Computed values

NbW2MoS8 (Pmm2) by rev-vdW-DF2 -> volume 18.1 Å³ per atom
CaCu₄P₂ (R3̄m, #166) by PBEsol -> reflectance at 589 nm 46.98 %, refractive index at 589 nm 3.553, extinction coefficient at 589 nm 2.465, refractive index at 193 nm 1.811, extinction coefficient at 193 nm 1.814